Simulation summary

Calculations on Cu2ScGaO4 in P-3m1 with DFT-r2SCAN yield an E_form of -2.0 eV per atom.